Formula  Space group  Case  Theory  Remark  Result
Si(111), with one F on each top Si atom  -  surface F atom (bonded to Si, and to Hf of the adsorbate; level with the adsorbate-free surface's top heavy atom) beside reacted HfCl4 (split into Cl3FHf (with F from the slab, on F) and Cl (on Si)), coverage 0.87 per nm²  r2SCAN+rVV10  an idealized termination; other products may be lower  bond length F-Si 1.65 Å; bond length F-Hf (to the adsorbate) 2.49 Å
α-quartz SiO2  P3221  F–Zr complex (F_{O}–Zr_{Si}), defect charge +1, C1 point symmetry  PBEsol at r2SCAN's lattice  -  bond length F-Si (at the defect) 1.589 Å